Relaxed structures from a DFT study of these cases:
- tetrakis(dimethylamido)hafnium adsorbed on a full inhibitor layer of (dimethylamino)trimethylsilane (bound by SiMe3(NMe2) + H* → SiC3H9* + C2H7N; 2.3 per nm²) on hydroxylated rutile SnO2(110), with 4.7 terminal OH and 4.7 bridging OH per nm²
- the reaction O-[C3H9Si]* + Hf(NMe2)4 → O-Hf(NMe2)3* + [C3H9Si]NMe2 (Hf(NMe2)4 = tetrakis(dimethylamido)hafnium) at a full inhibitor layer of (dimethylamino)trimethylsilane (bound by SiMe3(NMe2) + H* → SiC3H9* + C2H7N; 2.3 per nm²) on hydroxylated rutile SnO2(110), with 4.7 terminal OH and 4.7 bridging OH per nm²
- the reaction O-H* + Hf(NMe2)4 → O-Hf(NMe2)3* + HNMe2 (Hf(NMe2)4 = tetrakis(dimethylamido)hafnium) at a full inhibitor layer of (dimethylamino)trimethylsilane (bound by SiMe3(NMe2) + H* → SiC3H9* + C2H7N; 2.3 per nm²) on hydroxylated rutile SnO2(110), with 4.7 terminal OH and 4.7 bridging OH per nm²
- tetrakis(dimethylamido)hafnium adsorbed on a full inhibitor layer of (dimethylamino)trimethylsilane (bound by SiMe3(NMe2) + H* → SiC3H9* + C2H7N; 2.3 per nm²), less one molecule per cell, on hydroxylated rutile SnO2(110), with 4.7 terminal OH and 4.7 bridging OH per nm²
- the reaction O-H* + Hf(NMe2)4 → O-Hf(NMe2)3* + HNMe2 (Hf(NMe2)4 = tetrakis(dimethylamido)hafnium) at a full inhibitor layer of (dimethylamino)trimethylsilane (bound by SiMe3(NMe2) + H* → SiC3H9* + C2H7N; 2.3 per nm²), less one molecule per cell, on hydroxylated rutile SnO2(110), with 4.7 terminal OH and 4.7 bridging OH per nm²
- the reaction O-[C3H9Si]* + Hf(NMe2)4 → O-Hf(NMe2)3* + [C3H9Si]NMe2 (Hf(NMe2)4 = tetrakis(dimethylamido)hafnium) at a full inhibitor layer of (dimethylamino)trimethylsilane (bound by SiMe3(NMe2) + H* → SiC3H9* + C2H7N; 2.3 per nm²), less one molecule per cell, on hydroxylated rutile SnO2(110), with 4.7 terminal OH and 4.7 bridging OH per nm²

They can include metastable forms and reference structures, such as a clean host or a free molecule. Learned potentials proposed many of the starting structures, and made any amorphous part.

A slab (C12H57HfN3O108Si2Sn48, net moment 1 μB), relaxed in r2SCAN+rVV10 with the first 90 atoms held:
231
Lattice="11.7086 0 0 4.0184 10.9974 0 0 0 37.5" pbc="T T F"
H 0.828 0.143 6.003
H 3.453 1.976 6.006
H 6.062 3.806 6
H 8.692 5.643 6.003
H 11.317 7.475 6.007
H 13.927 9.304 6.001
O 2.922 1.295 6.444
O 5.537 3.125 6.444
O 8.164 4.962 6.444
O 10.786 6.794 6.445
O 13.402 8.622 6.445
O 4.319 10.459 6.444
H 6.565 1.755 6.693
H 9.187 3.588 6.692
H 11.807 5.422 6.694
H 2.718 7.256 6.695
H 5.341 9.089 6.694
H 7.963 10.921 6.693
O 7.095 1.01 7.107
O 9.716 2.843 7.107
O 12.337 4.676 7.109
O 3.249 6.51 7.108
O 5.871 8.343 7.108
O 8.492 10.176 7.108
O 9.669 0.12 8.24
O 12.29 1.953 8.241
O 3.202 3.786 8.242
O 5.824 5.619 8.24
O 8.445 7.452 8.241
O 11.066 9.284 8.242
Sn 2.659 1.777 8.392
Sn 5.279 3.61 8.392
Sn 7.901 5.443 8.391
Sn 10.522 7.275 8.392
Sn 13.143 9.109 8.392
Sn 4.056 10.942 8.392
Sn 8.5 1.793 8.465
Sn 11.122 3.626 8.466
Sn 2.034 5.459 8.466
Sn 4.655 7.292 8.465
Sn 7.277 9.125 8.466
Sn 9.898 10.958 8.466
O 4.719 1.633 8.638
O 7.339 3.466 8.635
O 9.961 5.299 8.638
O 12.582 7.132 8.639
O 3.494 8.965 8.635
O 6.116 10.798 8.637
O 7.262 0.776 9.745
O 9.883 2.609 9.745
O 12.504 4.442 9.746
O 3.417 6.274 9.745
O 6.038 8.107 9.745
O 8.659 9.94 9.746
O 11.658 0.071 10.449
O 2.571 1.904 10.45
O 5.192 3.738 10.449
O 7.813 5.571 10.449
O 10.434 7.403 10.45
O 13.055 9.236 10.45
Sn 1.314 0.911 11.747
O 5.114 1.058 11.712
Sn 3.936 2.744 11.747
O 7.735 2.891 11.712
Sn 6.556 4.577 11.747
O 10.356 4.724 11.713
Sn 9.178 6.41 11.747
O 12.977 6.557 11.713
Sn 11.799 8.243 11.747
O 3.89 8.39 11.713
Sn 14.42 10.076 11.748
O 6.511 10.223 11.714
Sn 7.173 0.905 11.802
Sn 9.794 2.737 11.802
Sn 12.415 4.57 11.802
Sn 3.328 6.403 11.802
Sn 5.949 8.236 11.802
Sn 8.57 10.069 11.803
O 9.226 0.759 11.857
O 11.847 2.592 11.857
O 2.76 4.425 11.858
O 5.381 6.258 11.858
O 8.002 8.091 11.858
O 10.623 9.924 11.857
O 2.657 1.782 13.054
O 5.278 3.615 13.054
O 7.899 5.448 13.054
O 10.52 7.281 13.055
O 13.141 9.114 13.055
O 4.054 10.947 13.054
O 7.121 0.978 13.856
O 9.744 2.811 13.855
O 12.368 4.643 13.861
O 3.276 6.479 13.862
O 5.892 8.308 13.857
O 8.518 10.142 13.854
Sn 11.693 0.019 15.093
O 9.64 0.162 15.058
Sn 2.607 1.856 15.089
O 12.26 1.998 15.065
Sn 5.231 3.686 15.093
O 3.179 3.836 15.063
Sn 7.847 5.518 15.093
O 5.793 5.664 15.054
Sn 10.472 7.351 15.092
O 8.417 7.496 15.062
Sn 13.093 9.182 15.098
O 11.04 9.331 15.064
Sn 5.843 0.014 15.156
O 4.665 1.701 15.202
Sn 8.468 1.846 15.156
O 7.287 3.531 15.209
Sn 11.083 3.68 15.162
O 9.905 5.365 15.206
Sn 13.714 5.518 15.167
O 12.531 7.199 15.207
Sn 4.617 7.342 15.166
O 3.443 9.031 15.213
Sn 7.237 9.176 15.151
O 6.061 10.865 15.212
O 7.211 0.852 16.466
O 9.827 2.676 16.47
O 12.457 4.524 16.467
O 3.362 6.373 16.5
O 5.982 8.18 16.471
O 8.601 10.01 16.458
O 11.597 0.137 17.164
O 2.515 1.998 17.15
O 5.143 3.83 17.163
O 7.74 5.649 17.158
O 10.4 7.47 17.157
O 13.018 9.296 17.172
O 5.044 1.123 18.241
O 10.291 4.771 18.241
O 7.691 2.949 18.332
O 12.942 6.63 18.335
O 6.439 10.28 18.288
Sn 1.277 0.973 18.402
Sn 3.903 2.806 18.422
Sn 6.523 4.623 18.441
Sn 9.151 6.449 18.404
Sn 11.762 8.293 18.444
O 3.876 8.473 18.385
Sn 14.379 10.133 18.442
Sn 7.11 0.97 18.511
Sn 9.742 2.8 18.534
Sn 12.364 4.642 18.504
Sn 5.924 8.304 18.517
Sn 8.514 10.141 18.501
Sn 3.281 6.482 18.574
O 9.191 0.801 18.697
O 11.815 2.628 18.669
O 2.736 4.477 18.703
O 7.982 8.12 18.67
O 10.586 9.955 18.672
O 5.364 6.311 18.752
O 2.681 1.748 19.776
O 5.312 3.565 19.805
O 7.951 5.393 19.78
O 10.535 7.232 19.802
O 13.157 9.102 19.815
O 4.074 10.962 19.806
H 3.214 0.994 20.149
H 5.829 2.796 20.2
H 8.486 4.658 20.193
H 11.065 6.468 20.186
H 13.694 8.361 20.219
H 4.58 10.278 20.29
O 11.984 5.039 20.439
O 8.181 10.517 20.44
O 6.728 1.354 20.457
O 9.532 3.3 20.501
O 3.024 7.008 20.515
O 5.878 8.75 20.598
H 11.311 4.401 20.726
H 6.08 0.703 20.772
H 5.267 8.131 21.026
H 9.087 0.332 21.501
H 7.143 6.508 21.544
H 2.455 4.129 21.672
H 10.26 9.119 21.769
H 10.766 0.671 21.941
Si 9.38 2.727 22.049
H 4.159 4.461 22.007
H 7.152 3.864 22.134
Si 2.803 6.527 22.079
Hf 7.384 9.742 22.076
C 9.726 0.902 22.178
H 3.192 1.712 22.25
H 12.008 6.521 22.21
C 3.134 4.714 22.294
H 1.449 1.929 22.397
H 12.696 8.127 22.514
C 7.407 6.563 22.598
H 11.199 10.353 22.629
H 7.051 2.222 22.736
C 7.676 3.115 22.732
H 8.408 6.114 22.711
C 12.826 7.055 22.687
C 10.378 9.627 22.73
H 11.655 3.553 22.76
C 2.328 1.477 22.874
H 5.028 7.402 22.955
H 3.744 8.619 22.951
N 2.179 0.044 23.059
C 10.623 3.661 23.102
H 10.4 4.732 23.134
C 3.962 7.559 23.125
N 7.366 7.918 23.072
N 9.153 10.262 23.144
H 9.524 0.564 23.2
H 6.717 5.921 23.166
H 2.989 4.419 23.337
H 10.704 8.875 23.466
H 2.481 1.978 23.841
H 7.746 3.502 23.753
H 12.757 6.892 23.767
H 0.266 0.13 23.964
H 10.578 3.291 24.132
H 3.777 7.37 24.187
C 5.296 10.743 24.155
H 6.072 0.714 24.345
H 5.217 9.667 24.316
C 9.297 10.95 24.395
C 7.544 7.973 24.509
H 4.345 0.441 24.676
H 8.537 7.605 24.81
H 7.447 8.993 24.886
H 6.793 7.351 25.018
H 1.631 0.209 25.089
H 9.586 10.261 25.207

A slab (C14H64HfN4O108Si2Sn48), relaxed in r2SCAN+rVV10 with the first 90 atoms held:
241
Lattice="11.7086 0 0 4.0184 10.9974 0 0 0 35" pbc="T T F"
H 0.828 0.143 6.003
H 3.453 1.976 6.006
H 6.062 3.806 6
H 8.692 5.643 6.003
H 11.317 7.475 6.007
H 13.927 9.304 6.001
O 2.922 1.295 6.444
O 5.537 3.125 6.444
O 8.164 4.962 6.444
O 10.786 6.794 6.445
O 13.402 8.622 6.445
O 4.319 10.459 6.444
H 6.565 1.755 6.693
H 9.187 3.588 6.692
H 11.807 5.422 6.694
H 2.718 7.256 6.695
H 5.341 9.089 6.694
H 7.963 10.921 6.693
O 7.095 1.01 7.107
O 9.716 2.843 7.107
O 12.337 4.676 7.109
O 3.249 6.51 7.108
O 5.871 8.343 7.108
O 8.492 10.176 7.108
O 9.669 0.12 8.24
O 12.29 1.953 8.241
O 3.202 3.786 8.242
O 5.824 5.619 8.24
O 8.445 7.452 8.241
O 11.066 9.284 8.242
Sn 2.659 1.777 8.392
Sn 5.279 3.61 8.392
Sn 7.901 5.443 8.391
Sn 10.522 7.275 8.392
Sn 13.143 9.109 8.392
Sn 4.056 10.942 8.392
Sn 8.5 1.793 8.464
Sn 11.122 3.626 8.466
Sn 2.034 5.459 8.466
Sn 4.655 7.292 8.465
Sn 7.277 9.125 8.466
Sn 9.898 10.958 8.466
O 4.719 1.633 8.638
O 7.339 3.466 8.635
O 9.961 5.299 8.638
O 12.582 7.132 8.639
O 3.494 8.965 8.635
O 6.116 10.798 8.637
O 7.262 0.776 9.745
O 9.883 2.609 9.745
O 12.504 4.442 9.746
O 3.417 6.274 9.745
O 6.038 8.107 9.745
O 8.659 9.94 9.746
O 11.658 0.071 10.449
O 2.571 1.904 10.45
O 5.192 3.738 10.449
O 7.813 5.571 10.449
O 10.434 7.403 10.45
O 13.055 9.236 10.45
Sn 1.314 0.911 11.747
O 5.114 1.058 11.712
Sn 3.936 2.744 11.747
O 7.735 2.891 11.712
Sn 6.556 4.577 11.747
O 10.356 4.724 11.713
Sn 9.178 6.41 11.747
O 12.977 6.557 11.713
Sn 11.799 8.243 11.747
O 3.89 8.39 11.713
Sn 14.42 10.076 11.748
O 6.511 10.223 11.714
Sn 7.173 0.905 11.802
Sn 9.794 2.737 11.802
Sn 12.415 4.57 11.802
Sn 3.328 6.403 11.802
Sn 5.949 8.236 11.802
Sn 8.57 10.069 11.802
O 9.226 0.759 11.857
O 11.847 2.592 11.857
O 2.76 4.425 11.857
O 5.381 6.258 11.858
O 8.002 8.091 11.858
O 10.623 9.924 11.857
O 2.657 1.782 13.054
O 5.278 3.615 13.054
O 7.899 5.448 13.054
O 10.52 7.281 13.055
O 13.141 9.114 13.055
O 4.054 10.947 13.054
O 5.902 8.301 13.847
O 8.518 10.148 13.849
O 7.125 0.982 13.858
O 9.747 2.819 13.863
O 12.365 4.631 13.861
O 3.276 6.464 13.852
O 9.644 0.175 15.043
O 11.03 9.33 15.045
Sn 11.689 0.016 15.102
Sn 2.602 1.85 15.09
O 12.255 1.995 15.065
Sn 5.23 3.683 15.088
O 3.172 3.829 15.059
Sn 7.857 5.519 15.097
O 5.801 5.665 15.064
Sn 4.615 7.34 15.146
Sn 10.475 7.354 15.106
O 8.423 7.497 15.063
Sn 7.243 9.179 15.14
Sn 13.091 9.186 15.084
Sn 5.844 0.015 15.161
O 4.661 1.697 15.198
Sn 8.475 1.854 15.169
O 7.291 3.536 15.204
Sn 11.09 3.682 15.177
O 9.915 5.37 15.215
Sn 13.7 5.505 15.161
O 12.528 7.192 15.193
O 3.447 9.028 15.181
O 6.056 10.86 15.207
O 5.987 8.184 16.444
O 7.214 0.857 16.464
O 9.833 2.721 16.499
O 12.443 4.532 16.501
O 3.35 6.353 16.458
O 8.592 10.007 16.458
O 2.486 1.979 17.145
O 5.151 3.8 17.138
O 13.007 9.306 17.103
O 11.578 0.128 17.177
O 7.807 5.634 17.167
O 10.417 7.468 17.19
O 5.045 1.107 18.226
O 7.699 2.965 18.302
O 3.836 8.432 18.292
O 6.449 10.263 18.322
Sn 1.255 0.945 18.415
Sn 3.909 2.775 18.39
Sn 6.53 4.62 18.416
O 10.365 4.813 18.442
O 12.951 6.606 18.396
Sn 7.128 0.971 18.512
Sn 3.287 6.465 18.506
Sn 9.157 6.476 18.451
Sn 5.889 8.284 18.479
Sn 11.798 8.336 18.452
Sn 8.504 10.143 18.516
Sn 14.337 10.102 18.468
Sn 9.744 2.821 18.572
Sn 12.407 4.642 18.576
O 5.362 6.279 18.598
O 9.202 0.841 18.683
O 2.752 4.447 18.671
O 7.966 8.136 18.722
O 10.547 9.97 18.662
O 11.83 2.65 18.777
O 2.688 1.686 19.726
O 13.106 9.154 19.712
O 5.309 3.572 19.767
O 7.908 5.441 19.804
O 10.546 7.283 19.83
O 4.075 10.9 19.811
H 3.224 0.956 20.151
H 5.84 2.805 20.161
H 8.427 4.685 20.209
H 4.57 10.147 20.224
H 11.068 6.592 20.286
O 6.703 1.405 20.435
O 5.388 8.532 20.443
O 9.383 3.309 20.503
O 8.25 10.658 20.497
O 3.284 6.636 20.57
H 6.012 0.781 20.71
O 12.468 5.17 20.714
H 4.02 7.268 20.737
H 6.13 8.436 21.048
H 2.625 3.43 21.09
H 11.892 4.545 21.178
H 13.33 8.358 21.195
H 7.724 7.623 21.579
H 9.386 8.089 21.694
H 11.505 9.368 21.653
H 11.26 1.288 21.76
H 4.118 2.819 21.815
H 1.729 0.132 21.992
C 3.079 3.125 22.027
H 5.296 5.864 21.992
Si 8.048 10.105 22.04
H 12.126 2.777 22.058
Si 9.608 3.054 22.109
C 8.406 8.277 22.129
H 13.843 10.364 22.061
N 13.257 8.335 22.232
H 3.46 9.211 22.348
H 2.545 2.23 22.38
C 11.251 2.2 22.363
H 8.241 1.019 22.454
H 8.625 5.281 22.476
Hf 2.303 6.061 22.451
H 11.227 7.821 22.498
C 11.85 8.712 22.459
C 14.139 9.459 22.601
H 10.37 5.396 22.721
C 6.311 10.483 22.669
H 7.315 2.454 22.849
H 5.712 9.584 22.827
C 8.306 2.002 22.92
C 9.495 4.759 22.886
H 10.261 10.977 22.852
N 3.022 4.192 22.974
C 5.313 6.337 22.977
H 6.038 7.163 22.954
C 5.201 0.022 23.17
H 4.923 1.077 23.24
H 8.42 7.934 23.168
H 11.397 1.915 23.409
N 4.005 6.81 23.374
H 11.742 9.241 23.405
H 2.353 0.006 23.629
H 5.71 5.598 23.692
H 14.078 9.652 23.674
H 8.552 1.875 23.979
H 9.346 4.687 23.965
H 4.662 3.511 24.102
H 12.503 3.911 24.094
N 12.755 6.008 24.123
C 3.611 3.815 24.231
H 9.16 10.6 24.179
C 4.09 7.489 24.643
H 4.755 8.366 24.592
H 3.087 2.952 24.674
H 12.763 8.04 24.7
C 12.336 4.762 24.75
H 3.575 4.64 24.943
H 11.272 4.793 25.016
C 12.347 7.083 25.003
H 11.251 7.188 25.05
H 3.113 7.828 24.982
H 4.503 6.83 25.425
H 12.891 4.585 25.685
H 12.689 6.887 26.031

A slab (C14H64HfN4O108Si2Sn48), relaxed in r2SCAN+rVV10 with the first 90 atoms held:
241
Lattice="11.7086 0 0 4.0184 10.9974 0 0 0 35" pbc="T T F"
H 0.828 0.143 6.003
H 3.453 1.976 6.006
H 6.062 3.806 6
H 8.692 5.643 6.003
H 11.317 7.475 6.007
H 13.927 9.304 6.001
O 2.922 1.295 6.444
O 5.537 3.125 6.444
O 8.164 4.962 6.444
O 10.786 6.794 6.445
O 13.402 8.622 6.445
O 4.319 10.459 6.444
H 6.565 1.755 6.693
H 9.187 3.588 6.692
H 11.807 5.422 6.694
H 2.718 7.256 6.695
H 5.341 9.089 6.694
H 7.963 10.921 6.693
O 7.095 1.01 7.107
O 9.716 2.843 7.107
O 12.337 4.676 7.109
O 3.249 6.51 7.108
O 5.871 8.343 7.108
O 8.492 10.176 7.108
O 9.669 0.12 8.24
O 12.29 1.953 8.241
O 3.202 3.786 8.242
O 5.824 5.619 8.24
O 8.445 7.452 8.241
O 11.066 9.284 8.242
Sn 2.659 1.777 8.392
Sn 5.279 3.61 8.392
Sn 7.901 5.443 8.391
Sn 10.522 7.275 8.392
Sn 13.143 9.109 8.392
Sn 4.056 10.942 8.392
Sn 8.5 1.793 8.464
Sn 11.122 3.626 8.466
Sn 2.034 5.459 8.466
Sn 4.655 7.292 8.465
Sn 7.277 9.125 8.466
Sn 9.898 10.958 8.466
O 4.719 1.633 8.638
O 7.339 3.466 8.635
O 9.961 5.299 8.638
O 12.582 7.132 8.639
O 3.494 8.965 8.635
O 6.116 10.798 8.637
O 7.262 0.776 9.745
O 9.883 2.609 9.745
O 12.504 4.442 9.746
O 3.417 6.274 9.745
O 6.038 8.107 9.745
O 8.659 9.94 9.746
O 11.658 0.071 10.449
O 2.571 1.904 10.45
O 5.192 3.738 10.449
O 7.813 5.571 10.449
O 10.434 7.403 10.45
O 13.055 9.236 10.45
Sn 1.314 0.911 11.747
O 5.114 1.058 11.712
Sn 3.936 2.744 11.747
O 7.735 2.891 11.712
Sn 6.556 4.577 11.747
O 10.356 4.724 11.713
Sn 9.178 6.41 11.747
O 12.977 6.557 11.713
Sn 11.799 8.243 11.747
O 3.89 8.39 11.713
Sn 14.42 10.076 11.748
O 6.511 10.223 11.714
Sn 7.173 0.905 11.802
Sn 9.794 2.737 11.802
Sn 12.415 4.57 11.802
Sn 3.328 6.403 11.802
Sn 5.949 8.236 11.802
Sn 8.57 10.069 11.802
O 9.226 0.759 11.857
O 11.847 2.592 11.857
O 2.76 4.425 11.857
O 5.381 6.258 11.858
O 8.002 8.091 11.858
O 10.623 9.924 11.857
O 2.657 1.782 13.054
O 5.278 3.615 13.054
O 7.899 5.448 13.054
O 10.52 7.281 13.055
O 13.141 9.114 13.055
O 4.054 10.947 13.054
O 9.744 2.812 13.849
O 3.278 6.476 13.849
O 8.519 10.143 13.85
O 7.12 0.977 13.851
O 12.363 4.642 13.851
O 5.897 8.308 13.851
O 9.641 0.165 15.044
O 12.262 2 15.041
O 3.175 3.829 15.045
O 5.797 5.666 15.046
O 8.419 7.495 15.043
O 11.036 9.331 15.044
Sn 11.694 0.021 15.097
Sn 2.605 1.853 15.097
Sn 5.228 3.687 15.094
Sn 7.849 5.52 15.1
Sn 10.47 7.352 15.1
Sn 13.089 9.185 15.098
Sn 5.84 0.013 15.162
O 4.664 1.699 15.19
Sn 8.468 1.847 15.154
O 7.289 3.534 15.196
Sn 11.085 3.679 15.162
O 9.908 5.365 15.195
Sn 13.709 5.512 15.153
O 12.529 7.198 15.195
Sn 4.618 7.346 15.162
O 3.44 9.032 15.187
Sn 7.245 9.178 15.154
O 6.063 10.864 15.198
O 7.209 0.857 16.454
O 9.832 2.678 16.461
O 12.452 4.521 16.458
O 3.365 6.338 16.454
O 5.995 8.186 16.454
O 8.608 10.004 16.463
O 5.148 3.807 17.146
O 11.607 0.157 17.152
O 2.508 1.987 17.155
O 7.76 5.654 17.161
O 10.381 7.481 17.159
O 12.985 9.323 17.151
O 5.044 1.112 18.225
O 3.828 8.458 18.184
O 7.702 2.964 18.298
O 10.292 4.779 18.256
O 12.934 6.626 18.282
O 6.475 10.293 18.308
Sn 1.279 0.963 18.436
Sn 3.901 2.797 18.416
Sn 6.523 4.627 18.428
Sn 9.144 6.461 18.437
Sn 11.765 8.296 18.437
Sn 14.384 10.126 18.422
Sn 7.113 0.985 18.5
Sn 9.751 2.8 18.53
Sn 12.362 4.65 18.51
Sn 3.277 6.485 18.519
Sn 5.888 8.313 18.504
Sn 8.521 10.138 18.535
O 9.188 0.799 18.669
O 11.827 2.636 18.675
O 2.734 4.475 18.672
O 5.356 6.296 18.65
O 7.968 8.136 18.695
O 10.592 9.967 18.685
O 2.682 1.764 19.796
O 5.311 3.567 19.772
O 7.92 5.414 19.806
O 10.558 7.228 19.791
O 13.173 9.079 19.786
O 4.092 10.897 19.782
H 3.215 1.028 20.206
H 5.846 2.795 20.166
H 8.435 4.684 20.237
H 11.098 6.456 20.175
H 13.713 8.336 20.204
H 4.622 10.115 20.163
O 6.722 1.458 20.428
O 12.031 5.129 20.447
O 3.109 7.108 20.434
O 5.463 8.739 20.432
O 9.553 3.234 20.487
O 8.309 10.659 20.484
H 6.07 0.815 20.75
H 4.745 8.121 20.682
H 11.432 4.46 20.811
H 3.267 4.122 21.207
H 3.093 6.484 21.209
H 5.281 5.637 21.395
H 8.584 0.331 21.464
H 7.46 7.793 21.609
H 10.331 0.207 21.743
H 9.217 7.891 21.812
H 11.972 7.664 21.884
Si 9.586 2.554 21.996
Si 8.182 10.12 22.047
C 9.412 0.701 22.065
H 12.058 2.501 22.171
C 8.259 8.266 22.181
C 3.16 4.256 22.288
H 5.722 10.38 22.303
H 7.251 3.135 22.516
H 2.099 4.127 22.512
C 5.042 5.751 22.459
H 2.542 0.912 22.623
H 13.476 8.312 22.551
H 10.581 10.581 22.598
N 3.616 5.574 22.712
C 11.25 2.926 22.777
H 3.727 3.447 22.778
H 5.365 6.751 22.758
C 12.457 7.995 22.814
C 6.606 10.825 22.764
H 11.45 3.992 22.914
H 8.322 4.482 22.927
C 8.219 3.393 22.952
H 5.65 5.013 23.005
C 9.609 10.856 23.015
H 9.228 0.419 23.107
H 5.545 0.951 23.054
H 8.161 7.96 23.228
H 11.928 8.892 23.167
H 10.593 6.148 23.296
H 11.304 2.453 23.763
N 12.475 6.947 23.816
H 6.558 10.638 23.84
H 8.208 3.082 24
H 9.583 10.493 24.047
C 11.151 6.51 24.175
H 3.975 10.125 24.231
Hf 2.666 6.479 24.335
H 10.558 7.33 24.608
H 5.797 8.368 24.64
H 14.019 9.672 24.632
H 1.564 3.812 24.692
H 11.197 5.701 24.907
N 3.7 8.126 24.874
C 15.063 9.53 24.915
H 5.289 6.8 25.278
C 5.065 7.875 25.296
C 1.968 3.904 25.705
H 2.665 3.066 25.857
N 2.614 5.188 25.897
H 15.197 9.943 25.926
H 5.243 8.225 26.323
H 12.836 3.767 26.401
C 3.143 5.332 27.236
H 3.614 6.309 27.36
H 3.893 4.559 27.462
H 2.349 5.244 27.991
